| Crystal | Symmetry | Case | Method | E_vac − E_CBM [eV] |
|---|---|---|---|---|
| ordered Zr₀.₅Ti₀.₅S₂ | - | 2D sheet | TASK | 5.5 |
| Pb3Sn2SeTe4 | Imm2 | (100) surface, 8.9 Å film | DFT-HSE06 | 3.7 |